Calculated properties

Task: estimate the r²SCAN+rVV10 result for the etch step (*Ge)(*GeH)(*Si)Si(OH) + HBr(g) → (*Ge)(*Si)SiBr(OH) + *GeH2 (HBr breaking the Si-Ge dimer bond) on Si0.5Ge0.5(100) fully covered by OH–Si–Ge–H dimers, with the adsorbates on alternating sides of the row (at the Si that starts bonded to O at 1.66, Si at 2.36, Ge at 2.40 and Ge at 2.46 Å, whose 2.46 Å bond breaks, 1.22 nm² cell) (remark: its k-points omit Γ, so the gap may be too wide; one random arrangement of the alloy).
Answer: highest occupied level of the slab (before the step, relative to vacuum) -4.73 eV, lowest unoccupied level of the slab (before the step, relative to vacuum) -3.24 eV, highest occupied level of the slab (after the step, with any gaseous product gone, relative to vacuum) -4.84 eV and lowest unoccupied level of the slab (after the step, with any gaseous product gone, relative to vacuum) -3.28 eV

Task: estimate the r2SCAN meta-GGA result for the C_i–S_Ru defect pair in Ru (P6_3/mmc) (96-site supercell, 4.73 Å apart, sharing no host neighbours, C beside 6 Ru) (remark: not checked against measurements; the interaction reaches far, so further shells and periodic images may matter).
Answer: binding energy (positive if they attract) 0.203 eV

Q: What does r²SCAN ΔSCF on r²SCAN+rVV10 geometries give for a surface O atom (bonded to 3 La, and to Hf of the adsorbate; 1.0 Å below the adsorbate-free surface's top heavy atom) beside the adsorbed product of the step O-Hf(C5H5)(NMe2)2* + H2O → O-Hf(C5H5)(NMe2)(OH)* + HNMe2 (earlier: HfCp(NMe2)3 binds at O-H and loses NMe2 as HNMe2) on hydroxylated (0001) surface of hexagonal La2O3 with 10.0 OH groups per nm² (coverage 0.83 per nm²) (remark: its lab check passed, but had no case like this; one of several forms of this termination; the surface is metastable, as it has a lower form; the substrate's O line converged slowly; the product may have lower forms)?
A: The initial-state part of the O 1s shift (relative to the substrate's own line) is 0.23 eV.

Task: estimate the result of a mean-field microkinetic model on optB88-vdW//rev-vdW-DF2 (worse than guessing on published processes) for two-step (AB) thermal ALD of Ir on single-crystal Ir(211), A = Ir(CH2CHCH2)(CO)3, B = O2 (doses: 10 Pa for 2 s then 100 Pa for 10 s, with 5 s purges) (remark: this model missed its lab check; every site acts as a step edge in the model; the precursor already loosens a ligand as it lands; the model has no sink for the precursor's carbon, so any that stays limits growth; crowding rests on a rough rule; unlimited, CVD-like growth from an endless supply of gas, with solid C favoured; the outcome rests on a by-product's vapour pressure, which is very unsure).
Answer: net Ir growth per cycle (400 °C) 280 atoms/nm²

Task: estimate the r²SCAN+rVV10 result for a neutral As atom on C's site in clean diamond(001)-(2×1) surface (1.01 nm² cell) (remark: a carrier lies partly on the slab's underside; its electronic state is in doubt; the reference's carrier lies at the surface, so it depends on that one's depth).
Answer: Bader charge of the As atom (in the second atomic layer) 1.51 e, Bader charge of the As atom (in the fourth atomic layer (under a dimer row)) 1.70 e and Bader charge of the As atom (in the ninth atomic layer) 1.72 e

Q: What does ωB97M-V//ωB97X-D3(BJ) give for the gas-phase ligand-exchange reaction WBr5 + SiH2Cl2 → WHBr4 + SiHBrCl2 (remark: not checked against measurements; strong spin-orbit coupling is left out)?
A: The activation enthalpy at 298 K (from separated reactants, doublet path) is 50.4 kJ/mol.

Q: What does r2SCAN meta-GGA give for an O atom (bonded to 3 Ga; to 2 Ga and 1 Zn without the defect; 2.01 Å from the defect) at an O vacancy (charge +2; the missing O was bonded to 2 Ga and 1 Zn; nearest metals Ga at 1.9 Å, Zn at 2.1 Å, Ga at 2.6 Å, Ga at 3.2 Å and Zn at 3.3 Å) in amorphous indium gallium zinc oxide with an atomic ratio of In:Ga:Zn = 1:3:2 (remark: such values missed their lab check; a learned potential made the glass)?
A: The quadrupole coupling C_Q of ¹⁷O is 6.02 MHz and the field-gradient asymmetry η is 0.11.

Task: estimate the HSE06 hybrid DFT result for C on Si's site near the interface of nitrided SiO2 on the polar faces of 4H-SiC (1.1 Å into the 4H-SiC from interface 2, the C face, (000-1), of 4H-SiC against nitrided SiO2, at a site bonded to 2 C + 2 N) (remark: one site in one model; this method missed its lab check).
Answer: isotropic C-13 hyperfine coupling of the atom with the most spin (charge state -3) 117.2 MHz

Task: estimate the r²SCAN+rVV10 result for orthorhombic antipolar Hf0.5Zr0.5O2 (space group No. 61, Pbca) containing gallium on 12.5% of its cation sites and charge-balancing oxygen vacancies on 3.12% of its O sites (clamped to the polar phase's (001) plane at -2% biaxial strain, in its own lowest orientation, one quasi-random Hf14Zr14Ga4O62 cell).
Answer: mean Bader charge of Ga 2.01 e, mean Bader charge of Hf 2.72 e, mean Bader charge of Zr 2.68 e and mean Bader charge of O -1.35 e

Task: estimate the HSE06 hybrid DFT result for the tellurium–carbon complex (Te_Si–C_Si) in Si-I (charge +1, spin 1/2, about C3v symmetry, nucleus: Si with 4 Si at 2.35 to 2.36 Å, 3.35 Å from the atom with the most spin, mean of 3 alike) (remark: sensitive to the k-mesh; the isotropic part lacks core polarization).
Answer: isotropic ²⁹Si hyperfine coupling a -28.3 MHz and axial ²⁹Si hyperfine coupling b (A∥ = a + 2b) -3.99 MHz

Task: estimate the rev-vdW-DF2 result for SiH3CH3 on Si-terminated NiSi2(111) with 7.8 preadsorbed CO per nm² (1.15 nm² cell) (remark: this method missed its lab check on clean surfaces; an adsorbed state may be short-lived; the layer has a lower arrangement that the search missed; the layer is metastable).
Answer: adsorption energy (negative if bound) -0.39 eV and change in adsorption energy from the clean surface (positive if weaker) -0.12 eV

Task: estimate the transition-state theory on r²SCAN+rVV10 with PBEsol's prefactor result for a single In adatom at a close-packed step on the Rh(100) surface (remark: this method missed its lab check on barriers; the program warned about an electronic state; the slab's magnetism may be an artefact).
Answer: rate per path of descending the step by a hop (25 °C) 0.057 s⁻¹, rate per path of descending the step by a hop (100 °C) 34 s⁻¹, rate per path of descending the step by a hop (250 °C) 48000 s⁻¹ and rate per path of descending the step by a hop (400 °C) 2.7e+06 s⁻¹

Q: What does DFT (PBEsol) give for interphase-boundary diffusion of Ag along coincidence-matched Ir(111)/O-terminated α-quartz SiO2(0001) (matched at 13:4 surface cells, rotated by 13.9°, SiO2 strained by -0.4% and -0.4%) (remark: the same calculation in r2SCAN missed its lab check; an idealized interface)?
A: The energy of the substitutional Ag above the most stable state of Ag there is 0.00 eV, the energy of the pair of substitutional Ag and a vacancy on Ir sites above the most stable state of Ag there is 0.13 eV and the energy of the Ag interstitial or interstitialcy above the most stable state of Ag there is 0.82 eV.

Task: estimate the LAK ΔSCF on r²SCAN geometries result for a Ga atom (with a share of the trapped electrons; neighbours O at 1.87, 1.88 and 1.90 Å; nearest metal In at 2.51 Å; 2.92 Å from the defect) at an O vacancy holding one H (charge -1; as H on metal; the missing O was bonded to 3 Ga; nearest metals Ga at 1.6 Å, Ga at 2.1 Å, Ga at 2.9 Å, In at 3.1 Å and In at 3.4 Å) in amorphous In-Ga oxide (In:Ga = 1:2) (remark: not checked against measurements; a learned potential made the glass; metals trap two of the electrons, and in HSE06 such forms are almost never as stable as charge +1; includes a lasting rearrangement of the glass; without the cell's charged background, about 0.2 eV higher per unit of positive charge).
Answer: core-level Ga 2p binding-energy shift (relative to its element's mean in the defect-free film) -0.09 eV

Q: What does LAK with a full core hole on r²SCAN geometries give for an O atom (neighbours Ga at 1.83 Å (which has 4 O), In at 2.11 Å (5 O), Zn at 2.18 Å (4 O), In at 2.33 Å (6 O); 1.65 Å from the defect) at an O vacancy (charge +2; the missing O was bonded to 1 In, 2 Ga and 1 Zn; nearest metals Zn at 2.2 Å, Ga at 2.3 Å, Ga at 2.4 Å, In at 2.5 Å and Zn at 3.4 Å) in amorphous indium gallium zinc oxide with an atomic ratio of In:Ga:Zn = 3:1:2 (1 eV broadening, energy scale calibrated to ZnO's measured peak) (remark: not checked against measurements; a learned potential made the glass)?
A: The peak cross-section of the O K-edge absorption (1st of 3 peaks) is 0.99 Mb, the peak cross-section of the O K-edge absorption (2nd of 3 peaks) is 0.93 Mb and the peak cross-section of the O K-edge absorption (3rd of 3 peaks) is 0.41 Mb.

Q: What does r²SCAN+rVV10 give for calcium-doped HfO2 in the polar Pca2_1 phase, Ca on 6.25% of cation sites with compensating V_O on 3.12% of O sites ((001) film at 0% biaxial strain, one quasi-random Hf30Ca2O62 cell, uniform polarization reversal with the polar and spacer layers swapping roles)?
A: The volume per cation site (at the transition state) is 33.46 Å³ and the calculated band gap (at the transition state) is 4.3 eV.

Task: estimate the r²SCAN with HSE06 band edges result for gallium-site rhodium in ordered Ga0.75Al0.25P (P-43m) (an ordered alloy, in the growth that favours it most, with chemical potentials relative to the elements of -1.3 eV for Rh and -0.59 eV for Ga) (remark: an unsure finite-size correction; not checked against measurements).
Answer: formation energy with Fermi level at valence band top (charge -4) 11.33 eV

Q: What does DFT (PBEsol) give for polar orthorhombic (Pca21) HfO2 with La on 12.5% of the cation sites and compensating vacancies on 3.12% of the O sites, with the dopants clustered on neighbouring sites (stress-free, Hf28La4O62 cell, uniform polarization reversal with oxygen crossing the cation planes, through Pbcm) (remark: the same calculation in r2SCAN+rVV10 missed its lab check; the polar phase is strongly distorted; real films switch at far lower fields)?
A: The intrinsic coercive field from the path's steepest slope (forward) is 22.3 MV/cm and the intrinsic coercive field from the path's steepest slope (backward) is 22.2 MV/cm.

Task: estimate the r²SCAN+rVV10 result for hexafluoroacetylacetone (enol) adsorbed on a free monolayer of h-BN (coverage 0.74 per nm², intact).
Answer: shortest nonbonded distance from adsorbate F to surface B 3.00 Å

Task: estimate the HSE06-D3(BJ)//r²SCAN+rVV10 result for the reaction Cr(NMe2)2* + F* → Cr vacancy + CrF(NMe2)2(g) at a top Cr atom (originally bonded to 5 F) on (01-12) CrF3 at the fivefold site (1.27 nm² cell) (remark: not checked against measurements; a state may be metastable; another spin state is close in energy; includes a rearrangement of the surface).
Answer: desorption energy of the etch product 4.85 eV

Task: estimate the rev-vdW-DF2 result for the reaction HI* → H* + I* on Mo(110) precovered with 2.3 acac per nm² (1.75 nm² cell, acac: acetylacetonate) (remark: not checked against measurements; the layer rearranges into a higher form than its reference, and a lower one may exist; the layer has a lower arrangement that the search missed).
Answer: reaction energy (each species adsorbed separately) -2.65 eV

Task: estimate the r²SCAN+rVV10 result for one triplet O2 molecule in glassy GeS2 (at one cell's bottleneck, in a ring of 9 Ge and 9 S atoms, centred 2.48 Å from the nearest atom of the undisturbed glass, closest contact O to S 3.00 Å, at the transition state) (remark: a learned potential made the glass; the search can miss sites where the gas takes an electron or reacts; the top is approximate, as no saddle converged).
Answer: Bader charge of the molecule -0.06 e, share of the free molecule's spin that stays on it 0.98, bond length in the molecule 1.227 Å, largest displacement of an atom of the glass 0.53 Å and strain energy of the glass 0.15 eV

Task: estimate the DD-PBE0 on HSE06 geometries result for the titanium–nitrogen complex (Ti_Si–N_C) in 4H-SiC (4H polytype, charge 0, spin 1/2, on the hexagonal site of C and the quasi-cubic site of Si, about Cs symmetry, nucleus: Ti with 3 C at 2.01 to 2.13 Å and 1 N at 2.11 Å, part of the defect and with the most spin) (remark: transition-metal guests' couplings missed their lab check; much of the isotropic part may be the PAW potential's error; the orbital term is left out, and may be large).
Answer: isotropic ⁴⁷Ti hyperfine coupling a 30.1 MHz

Q: What does r²SCAN+rVV10 give for a C atom (in C2H5O; bonded to 3 H and C) of reacted EtOH (split into C2H5O (on Zr) and H (on O)) on clean monoclinic ZrO2(001) surface (coverage 0.93 per nm²) (remark: the surface is metastable, as it has a lower form; other products may be lower)?
A: The bond length C-H is 1.09 Å, the bond length C-C is 1.51 Å and the height above the adsorbate-free surface's top heavy atom is 2.5 Å.

Task: estimate the r2SCAN meta-GGA result for Mn diffusion along the coincidence interface of Cu(001) with TiN(001) (matched at 13:9 surface cells, rotated by 33.7°, TiN strained by 1.5% and 1.5%) (remark: this method missed its lab check; an idealized interface).
Answer: segregation energy from its most stable site in bulk Cu (negative if bound) -0.49 eV

Task: estimate the TASK on r²SCAN geometries result for Mn-doped Si3Ge (P-4m2, 2.08% of Si sites substituted, 7.5×10²⁰ cm⁻³) (ordered alloy, periodic array of neutral dopants, site beside 2 Si and 2 Ge, at the undoped r2SCAN lattice, site symmetry mm2, no spin-orbit coupling) (remark: not checked against measurements; another form is close in energy, and other methods may prefer it; its carriers are neither clearly free nor bound).
Answer: magnetic moment per dopant 3 μB, magnetic moment on Mn 3.87 μB and magnetic moment on Mn's neighbors -0.48 μB

Q: What does HISS give for Si_Ga point defect close to the interface of amorphous SiO2 on amorphous InGaZnO4 (3.7 Å into the amorphous InGaZnO4 from interface 2, at a site bonded to 5 O, Fermi level at the VBM of amorphous InGaZnO4, against Si and α-Ga) (remark: one site in one model; a hybrid's energy for a metal is a doubtful reference; not checked against measurements)?
A: The formation energy (charge +1) is -6.37 eV.

Q: What does r²SCAN+rVV10 + harmonic transition-state theory on rescaled rev-vdW-DF2 geometries and vibrations give for inward H transport at the tetragonal MoSi2(110) surface terminated by both Mo and Si (1.9 H atoms/nm², from its most stable site up to 2.15 Å deep to that 2.15 to 4.3 Å deep, no tunneling) (remark: not checked against measurements)?
A: The log10 of the rate constant in s⁻¹ (200 °C) is 6.5, the log10 of the rate constant in s⁻¹ (300 °C) is 7.7 and the log10 of the rate constant in s⁻¹ (400 °C) is 8.5.

Task: estimate the ωB97X-D3(BJ) result for the gas-phase RuOF4···SiH2Cl2 adduct formed prior to ligand exchange to RuOClF3 and SiH2ClF (singlet).
Answer: Ru-F distance (bond that the reaction breaks) 1.84 Å, Ru-F Mayer bond order (bond that the reaction breaks) 0.79, Si-Cl distance (bond that the reaction breaks) 2.05 Å, Si-Cl Mayer bond order (bond that the reaction breaks) 1.10, Ru-Cl distance (bond that the reaction forms) 3.70 Å and Ru-Cl Mayer bond order (bond that the reaction forms) 0.04

Q: What does r²SCAN+rVV10 give for GaMe3 adsorbed on bare zinc-blende ZnS(110) (coverage 0.82 per nm², intact)?
A: The deformation energy of the surface is 0.17 eV, the deformation energy of the adsorbate is 0.24 eV, the interaction energy of the deformed adsorbate and surface is -1.42 eV and the nonlocal dispersion term of the adsorption energy is -0.37 eV.

Task: estimate the r²SCAN+rVV10 result for (Li, Ti)-codoped w-GaN with Li on 8.33% and Ti on 16.7% of cation sites (stress-free, one quasi-random Ga36Ti8Li4N48 cell).
Answer: mean Born effective charge of Ga (perpendicular to c) 2.73 e, mean Born effective charge of Ga (along c) 2.86 e, mean Born effective charge of Ti (perpendicular to c) 3.56 e, mean Born effective charge of Ti (along c) 3.83 e, mean Born effective charge of Li (perpendicular to c) 0.94 e and mean Born effective charge of Li (along c) 1.07 e

Task: estimate the vdW-DF2 result for SiH2(NHtBu)2 adsorbed on bare TiN(111), ending in Ti (coverage 0.68 per nm², intact) (remark: the same calculation in r2SCAN+rVV10 missed its lab check; at best metastable, as a reacted form is lower in r2SCAN+rVV10).
Answer: adsorption energy (negative if bound) -2.38 eV